Simulation summary

1. Ag₁₃In₃ (Amm2, orthorhombic), ε_[100] = +2%, uniaxial: PBEsol calculated Eg 0.00 eV
2. Mn₃Pt₅ (P2/m, monoclinic), -0.5% equibiaxial strain in (001): HISS calculated Eg 0.00 eV